First-principles data

Q: What does r²SCAN+D3(BJ) give for Cl6CuNa2Rh (space group R3, no. 146)?
A: The computed lowest direct bandgap is 1.451 eV.

Task: estimate the HSE06 result for CsF6NaPb (space group P312, no. 149).
Answer: computed lowest direct bandgap 5.794 eV

Q: What does GW (G0W0@r²SCAN) give for BiNa2Te4Y (space group P2/m, no. 10) ((100) in-plane biaxial strain of +1%)?
A: The computed lowest direct bandgap is 2.278 eV.

Task: estimate the SCAN0 result for AsCsP2Zn4 (space group P4/mmm, no. 123).
Answer: computed lowest direct bandgap 1.756 eV

Task: estimate the HSE06 result for Ag2Cl3K (space group Immm, no. 71).
Answer: computed lowest direct bandgap 3.745 eV

Q: What does rSCAN give for ordered K0.5Li0.5BeSb (space group P-3m1, no. 164)?
A: The computed lowest direct bandgap is 1.551 eV.

Task: estimate the HSE06 result for PtSnSeS2 (space group C2/m).
Answer: computed lowest direct bandgap 1.998 eV

Task: estimate the HSE06 result for S3Se3Sn2Ti (space group P3m1, no. 156) (external pressure of 1 GPa).
Answer: computed lowest direct bandgap 1.067 eV

Q: What does HISS give for Hf2PtS2Se4 (space group P3m1)?
A: The computed lowest direct bandgap is 2.080 eV.

Task: estimate the HSE06+D3(BJ) result for Sn2HfS2Se4 (space group P3m1).
Answer: computed lowest direct bandgap 1.626 eV and directionally averaged hole effective mass (harmonic mean) 0.602 m0

Q: What does PBE0 give for ordered Sn0.125Si0.875 (space group P-4m2, no. 115) ((001) in-plane biaxial strain of +2.4%)?
A: The computed lowest direct bandgap is 1.488 eV.

Task: estimate the DD-PBE0 result for AuLaS2 (space group C2/m, no. 12).
Answer: computed lowest direct bandgap 2.729 eV

In the lab, unstrained Cu2SiTe4Zn (tetragonal, I-42m) shows a band gap of 1.47 eV.
Q: What does B3LYP give for stannite Cu2SiTe4Zn (+1.5% axial strain in the [110] direction)?
A: The computed lowest direct bandgap is 1.184 eV, the E(ε) − E(0) is 1.315 meV atom⁻¹ and the σ_uniaxial (tensile > 0) is 0.974 GPa.

Q: What does evGW0@r²SCAN give for Ga2Mg3O6 (space group R3m, no. 160) ((0001) in-plane biaxial strain of -1.6%)?
A: The computed lowest direct bandgap is 5.177 eV.

Q: What does HSE06 give for CsH6InLiRb (space group P3m1, no. 156)?
A: The computed lowest direct bandgap is 2.734 eV.

Q: What does PBEsol give for Li2MgSnTe4 (space group I-4, no. 82) (external pressure of 2 GPa)?
A: The computed lowest direct bandgap is 1.379 eV.

Task: estimate the PBEsol result for Cu3VSSe3 (space group R3m).
Answer: computed lowest direct bandgap 1.257 eV

Q: What does DD-PBE0 give for ScBiSbInO6 (space group R3) (at 4 GPa)?
A: The computed lowest direct bandgap is 4.370 eV.

Task: estimate the evGW0@r²SCAN result for O3Sr2Zn (space group Immm, no. 71) (with the lattice vectors of Ca2ZnO3).
Answer: computed lowest direct bandgap 5.359 eV

Q: What does HSE06 give for LuRbS2 (space group P6_3/mmc, no. 194)?
A: The computed lowest direct bandgap is 4.241 eV.

Experimentally, OZn (P63mc) has a band gap of 3.3 eV (298 K).
Task: estimate the SCAN+rVV10 result for OZn.
Answer: computed lowest direct bandgap 1.133 eV

Task: estimate the HSE06 result for B3GaAs4 (space group P3m1).
Answer: computed lowest direct bandgap 0.894 eV

In experiments on unstrained Cu2O (Pn-3m), the band gap is 2.17 eV (300 K, direct).
Task: estimate the RS-DDH result for cuprite Cu2O ((111) in-plane biaxial strain of +1.5%).
Answer: computed lowest direct bandgap 1.552 eV

Task: estimate the optB88-vdW result for ordered Ba0.8Sr0.2Te (space group R-3m, no. 166) (+3.6% axial strain in the [0001] direction).
Answer: computed lowest direct bandgap 1.993 eV